Simulation summary

CuScSi in P-62m, No. 189; r2SCAN; volume per atom: 15.4 Å³ per atom